r2SCAN on r2SCAN+rVV10 geometries run on free-standing (211) slab of antipolar orthorhombic (Pbca) HfO2 with 5 cation layers, hkl in the 10.0 × 5.2 × 5.0 Å cell setting, 8 H2O/89 Å² adsorbed on each face (remark: not checked against measurements; some molecules are loosely bound and turn easily; sensitive to the arrangement of H) finished: abs(E_vac(top face) − E_vac(bottom face)) = 0.01 eV
r2SCAN on r2SCAN+rVV10 geometries run on free-standing (-111) slab of monoclinic (P21/c) Hf0.5Zr0.5O2 with 5 cation layers, alternating Hf and Zr planes, 2 H2O adsorbed per 44 Å² cell on each surface (remark: not checked against measurements; sensitive to the arrangement of H) finished: abs(E_vac(top face) − E_vac(bottom face)) = 0.05 eV